Computed values

r²SCAN gives MgZnBe4N4 (#164) a modulus of rigidity of 121 GPa and a Young's modulus of 304 GPa. r²SCAN predicts that a (112) slab of ZrPd2 (#139) has a WF of 3.88 eV.